formula, system, functional, remark, "transition-state shift in the cell's outward dipole moment, referenced to the surface before the step [e Å]"
(101) surface of α-cristobalite SiO2 with a single-silanol density of 4.9 nm⁻², "etch step (*O)SiF2(CH3) + HF(g) + NH3(g) → *OH + NH3(g) + SiF3(CH3)(g) (HF breaking the last Si-O back bond, with NH3 as the proton's relay), periodic slab with a lateral area of 1.63 nm²", r2SCAN+rVV10, the saddle covers only a later part of the step, 0.02